{"compound": "CdHg6Se3Te4", "space_group": "R3m, no. 160", "method": "r²SCAN", "heat of formation [eV atom⁻¹]": -0.3}
{"compound": "Zn2Hg4S3Te3", "space_group": "P3m1, no. 156", "method": "PET-MAD-S 1.6 (machine-learned potential)", "remark": "without LO-TO splitting", "top zone-centre optical mode [cm-1]": 303}
{"compound": "rutile (titanium dioxide)", "system": "-3% biaxial strain in the (001) plane", "method": "GGA-PBE", "direction-averaged hole mass m_h (harmonic mean) [m0]": 1.855, "ΔE vs. the undeformed cell [meV per atom]": 21.73, "mean in-plane normal stress in the tension-positive convention [GPa]": -11.19, "measured": "unstrained TiO2 (anatase, I41/amd): hole mass = 0.8 m_e"}
{"compound": "SiGe5N8", "space_group": "Pm, no. 6", "system": "+1.2% biaxial strain in the (001) plane", "method": "GGA-PBEsol", "longest Si–X distance (X = first-shell neighbor) [Å]": 1.802, "ε_zz (z normal to the (001) plane) [%]": -1.005}